DFT results

We ran HSE06-D3(BJ)//r2SCAN+rVV10 on the reaction O-H* + HfCp(NMe2)3 → O-Hf(C5H5)(NMe2)2* + HNMe2 (HfCp(NMe2)3 = (cyclopentadienyl)tris(dimethylamido)hafnium) at a full inhibitor layer of 1,2,4-triazole (bound by triazole + OH* → C2H2N3* + H2O; 4.2 per nm²), less one molecule per cell, on OH-terminated amorphous HfO$_2$ (6.7 OH nm⁻²) (1.19 nm² supercell) (remark: not checked against measurements; a surface atom is drawn up, over an unknown barrier; from a constrained structure, not a true saddle; one patch of a glass that a learned potential made; the top may be a constrained point on the way into the layer) and found that its transition-state energy (relative to the separated reactants) is 0.19 eV and its shift of the transition-state energy by the inhibitor (inhibited less uninhibited surface, each at its best site) is 1.94 eV.
We ran HSE06-D3(BJ)//r2SCAN+rVV10 on the reaction Mo(CO)6 → Mo(CO)5* + CO at a full inhibitor layer of octylphosphonic acid (bound by OctPO3H2 + OH* → PC8H18O3* + H2O; 4.1 per nm²), less one molecule per cell, on OH-terminated amorphous SiO$_2$ (4.1 OH nm⁻²) (1.45 nm² supercell) (remark: not checked against measurements; an unconfirmed saddle; one patch of a glass that a learned potential made; the reference layer relaxed to a lower form; the slab has a lower form) and found that its transition-state energy (relative to the separated reactants) is 1.56 eV, its activation barrier (from the adsorbed state) is 2.07 eV and its shift of the transition-state energy by the inhibitor (inhibited less uninhibited surface, each at its best site) is 1.31 eV.
When the reaction HfCl4 → HfCl3* + Cl* at a full inhibitor layer of pinacolborane (bound by HBpin → BC6H12O2* + ½ H2; 2.7 per nm²), less one molecule per cell, on clean W(110) (1.48 nm² supercell) is calculated with optB88-vdW//r2SCAN+rVV10 (remark: not checked against measurements; the inhibitors move aside, over an unknown barrier), the transition-state energy (relative to the separated reactants) is -2.59 eV, the activation barrier (from the adsorbed state) is 0.21 eV, the shift of the transition-state energy by the inhibitor (inhibited less uninhibited surface, each at its best site) is -0.15 eV and the reaction energy (from the separated reactants to the adsorbed products) is -2.58 eV.
When the reaction Hf(NMe2)4 → Hf(NMe2)3* + NMe2* (Hf(NMe2)4 = tetrakis(dimethylamido)hafnium) at a full inhibitor layer of benzenethiol (bound by PhSH → C6H5S* + ½ H2; 1.9 per nm²) on clean Ru(0001) (1.57 nm² supercell) is calculated with r2SCAN+rVV10 (remark: not checked against measurements; an unconfirmed saddle; the inhibitors move aside, over an unknown barrier), the transition-state energy (relative to the separated reactants) is 0.93 eV, the activation barrier (from the adsorbed state) is 1.83 eV and the shift of the transition-state energy by the inhibitor (inhibited less uninhibited surface, each at its best site) is 4.13 eV.
When the reaction [C4H9S]* + Hf(NMe2)4 → NMe2* + [C4H9S]Hf(NMe2)3* (Hf(NMe2)4 = tetrakis(dimethylamido)hafnium) at a full inhibitor layer of butanethiol (bound by BuSH → C4H9S* + ½ H2; 5.9 per nm²) on clean Cu(100) (1.01 nm² supercell) is calculated with r2SCAN+rVV10 (remark: not checked against measurements; a higher saddle may lie on the way; a surface atom is drawn up, over an unknown barrier; an inhibitor lifts off the surface, over an unknown barrier; from a constrained structure, not a true saddle; includes a rearrangement of the surface; the top may be a constrained point on the way into the layer), the transition-state energy (relative to the separated reactants) is 2.21 eV.
We ran rev-vdW-DF2//r2SCAN+rVV10 on the reaction MoCl5 → MoCl4* + Cl* at a full inhibitor layer of 1,3-diisopropylimidazol-2-ylidene (bound by IiPr → C9H15N2* + ½ H2; 1.7 per nm²), less one molecule per cell, on clean (100) surface of TiN (1.78 nm² supercell) (remark: not checked against measurements; its electronic state is in doubt) and found that its transition-state energy (relative to the separated reactants) is -5.00 eV, its activation barrier (from the adsorbed state) is 0.81 eV, its shift of the transition-state energy by the inhibitor (inhibited less uninhibited surface, each at its best site) is -0.17 eV and its reaction energy (from the separated reactants to the adsorbed products) is -5.95 eV.
When the reaction Hf(NMe2)4 → Hf(NMe2)3* + NMe2* (Hf(NMe2)4 = tetrakis(dimethylamido)hafnium) at a full inhibitor layer of butylphosphonic acid (bound by BuPO3H2 → PC4H10O3* + ½ H2; 5.4 per nm²), less one molecule per cell, on bare Co(0001) (1.47 nm² cell) is calculated with r2SCAN+rVV10 (remark: not checked against measurements; a structure isn't fully relaxed; from a constrained structure, not a true saddle; the inhibitors move aside, over an unknown barrier), the transition-state energy (relative to the separated reactants) is 4.28 eV and the activation barrier (from the adsorbed state) is 4.89 eV.
We ran optB88-vdW//r2SCAN+rVV10 on the reaction O-H* + HfCl4 → O-HfCl3* + HCl at a full inhibitor layer of butylphosphonic acid (bound by BuPO3H2 → PC4H10O3* + H*; 2.8 per nm²), less one molecule per cell, on wurtzite CoO(0001) with 5.7 bridging OH per nm² (a model of cobalt's native oxide) (1.40 nm² cell) (remark: not checked against measurements; from a constrained structure, not a true saddle; this method nearly closes the oxide's gap) and found that its transition-state energy (relative to the separated reactants) is -1.59 eV, its activation barrier (from the adsorbed state) is 1.40 eV and its shift of the transition-state energy by the inhibitor (inhibited less uninhibited surface, each at its best site) is 0.68 eV.
When the reaction PH2(tBu) → PH(tBu)* + H* (PH2(tBu) = (tert-butyl)phosphine) on Cl-terminated Si$_{0.5}$Ge$_{0.5}$(100)-(2×1) (one Cl per dimer atom) (1.22 nm² supercell) is calculated with HSE06-D3(BJ)//r2SCAN+rVV10 (remark: r2SCAN+rVV10 missed its lab check on barriers; one random arrangement of the alloy), the transition-state energy (relative to the separated reactants) is 0.67 eV.
When the reaction O-H* + MoCl5 → O-MoCl4* + HCl at a full inhibitor layer of trimethoxy(phenyl)silane (bound by SiPh(OMe)3 + H* → SiC8H11O2* + CH4O; 1.8 per nm²) on amorphous Al2O3 with 7.2 OH per nm² (1.11 nm² cell) is calculated with optB88-vdW//r2SCAN+rVV10 (remark: not checked against measurements; one patch of a glass that a learned potential made; the slab has a lower form), the transition-state energy (relative to the separated reactants) is 0.14 eV, the activation barrier (from the adsorbed state) is 1.23 eV, the shift of the transition-state energy by the inhibitor (inhibited less uninhibited surface, each at its best site) is 1.37 eV, the reaction energy (from the separated reactants to the adsorbed products) is -0.34 eV and the reaction energy (from the separated reactants to the separated products) is -0.33 eV.
We ran rev-vdW-DF2//r2SCAN+rVV10 on the reaction MoO2Cl2 → MoO2Cl2* (between the inhibitors) at a full inhibitor layer of 1-octanethiol (bound by OctSH → C8H17S* + ½ H2; 5.9 per nm²), less one molecule per cell, on clean Mo(110) (1.54 nm² supercell) (remark: not checked against measurements; the reference layer relaxed to a lower form; the top may be a constrained point on the way into the layer) and found that its transition-state energy (relative to the separated reactants) is -0.11 eV and its activation barrier (from the adsorbed state) is 0.50 eV.